DFT results

AgTe2O5 (C2/c), +1.6% biaxial strain in the (001) plane, other dimensions held by rev-vdW-DF2 -> density of states within about 0.4 eV of the Fermi level 0.255 states/eV per atom, energy relative to the unstrained cell 2.519 meV/atom, mean in-plane stress, positive in tension 1.855 GPa
Pt4Se (P-421c) by rMS-RPBEl -> density of states within about 0.4 eV of the Fermi level 0.599 states/eV per atom
Ti2Zr2Si3GeTe4 (Fmm2) by PBEsol (remark: doubtful) -> density of states within about 0.4 eV of the Fermi level 0.257 states/eV per atom
ZnCu2Mn (P4/mmm), -0.5% biaxial strain in the (001) plane by HSE06 -> density of states within about 0.4 eV of the Fermi level 0.276 states/eV per atom, largest spin moment on one atom 4.171 μB
Ag4SiCSe6 (Pm) by OFR2 -> density of states within about 0.4 eV of the Fermi level 0.107 states/eV per atom
In2Co (Fddd), at 2.5 GPa by r2SCAN -> density of states within about 0.4 eV of the Fermi level 0.849 states/eV per atom
MoCuF6 (R-3) by r2SCAN -> density of states within about 0.4 eV of the Fermi level 0.479 states/eV per atom, spin polarisation near the Fermi level 99.97 %, largest spin moment on one atom 1.308 μB
Ni7Co2Fe3 (C2), +2% biaxial strain in the (001) plane by PBEsol -> density of states within about 0.4 eV of the Fermi level 0.858 states/eV per atom, spin polarisation near the Fermi level -52.51 %, largest spin moment on one atom 2.793 μB, energy relative to the unstrained cell 11.71 meV/atom, mean in-plane stress, positive in tension 8.439 GPa
VNiO4 (P2/c) by PBEsol -> density of states within about 0.4 eV of the Fermi level 0.441 states/eV per atom, spin polarisation near the Fermi level 34.26 %, largest spin moment on one atom 0.595 μB
Cu2ScHfSi2 (P21/m), -1.2% biaxial strain in the (100) plane by PBEsol -> density of states within about 0.4 eV of the Fermi level 0.449 states/eV per atom, energy relative to the unstrained cell 4.263 meV/atom, mean in-plane stress, positive in tension -3.753 GPa
AgNi2S4 (P2/m), at 6 GPa by HSE06 -> density of states within about 0.4 eV of the Fermi level 0.128 states/eV per atom
ordered YSn0.75Si1.25 (C2) by r²SCAN+SOC -> density of states within about 0.4 eV of the Fermi level 0.386 states/eV per atom
BaSr3Au4Pb4 (C2/m), on the lattice of BaSr3Au4Sn4 by PBEsol -> density of states within about 0.4 eV of the Fermi level 0.534 states/eV per atom
VHfO4 (P-421m), on the lattice of HfNbO4 by mBEEF (remark: doubtful: the cell isn't fully relaxed) -> density of states within about 0.4 eV of the Fermi level 0.367 states/eV per atom, spin polarisation near the Fermi level 100 %, largest spin moment on one atom 1.240 μB
La3YAu4Ge4 (C2/m) by r²SCAN+SOC -> density of states within about 0.4 eV of the Fermi level 0.399 states/eV per atom
NiPdCo5Fe7 (P4mm) by N12 -> density of states within about 0.4 eV of the Fermi level 1.021 states/eV per atom, spin polarisation near the Fermi level -68.68 %, largest spin moment on one atom 2.713 μB